First-principles data

| Compound | System | Method | Remark | Activation energy from the adsorbed state [eV] | E(TS) − E(separated reactants) [eV] |
|---|---|---|---|---|---|
| α-cristobalite SiO<sub>2</sub>(101) at a single-silanol coverage of 4.9 groups/nm² | etch step (*NH)(*O)2SiF + HF(g) + H2O(g) → (*NH)(*O)SiF2 + *OH + H2O(g) (HF breaking the Si-O back bond, with H2O as the proton's relay; NH in place of one of the site's O neighbours), periodic slab with a lateral area of 1.63 nm² | HSE06-D3(BJ)//r2SCAN+rVV10 | r2SCAN+rVV10 missed its lab check on barriers | 1.38 | 0.10 |